Simulation summary

Zn3Si2GeP6 (space group C2, no. 5) by DFT (LDA) -> calculated smallest direct gap 0.594 eV